According to MACE-MPA-0 (machine-learned potential), GaAlNAs (Pmc21, No. 26) (remark: doubtful: it relaxed to a cell whose proportions differ from the given one's by over 8%) has a bulk modulus B of 88 GPa.
According to MACE-MPA-0 (machine-learned potential), LuAg2GaO4 (P-1, No. 2) (P-1 order) has a bulk modulus B of 123 GPa.
According to MACE-MPA-0 (machine-learned potential), ZrGeN2 (P4/mmm) has a bulk modulus B of 151 GPa.
At the GFN1-xTB (tight binding) level, Ga2AlP2As (I-4m2) shows a bulk modulus B of 65 GPa.
At the MACE-MPA-0 (machine-learned potential) level, HfMoN2 (P-3m1, No. 164) shows a bulk modulus B of 260 GPa.
At the PET-OMat-S (machine-learned potential) level, PdPt4Ni3 (P4mm) shows a bulk modulus B of 213 GPa.
At the PET-OMAD-S (machine-learned potential) level, bismuth oxytelluride (I4/mmm, No. 139) shows a bulk modulus B of 78 GPa.
In experiments on CsPbI3 (orthorhombic Pnma), the bulk modulus is 27.7 GPa (298 K, synchrotron XRD). At the r²SCAN level, cubic perovskite cesium lead iodide shows a bulk modulus B of 17 GPa.
According to PET-MAD-S 1.6 (machine-learned potential), VSiC2 (P63mc, No. 186) has a bulk modulus B of 217 GPa.
At the rigid-ion Morse (force field) level, BaCaSn2O6 (Amm2) shows a bulk modulus B of 141 GPa.
At the SevenNet-l3i5+D3(BJ) (machine-learned potential) level, CeCuGeH (P-3m1, No. 164) (on the lattice of CeCuSnH) shows a bulk modulus B of 53 GPa.
At the PET-OMat-S (machine-learned potential) level, La3AlB (Pm-3m) shows a bulk modulus B of 45 GPa.
According to PBE+D3(BJ), aluminum oxyiodide (Pmmn, No. 59) has a bulk modulus B of 48 GPa.
According to PBE+D3(BJ), LiBiSCl2 (Cmcm, No. 63) has a bulk modulus B of 38 GPa.
At the PET-OMat-S (machine-learned potential) level, Hg4ZnS2Te3 (R3m) shows a bulk modulus B of 39 GPa.
According to PET-OMat-S (machine-learned potential), Sc2CS (P3m1, No. 156) has a bulk modulus B of 80 GPa.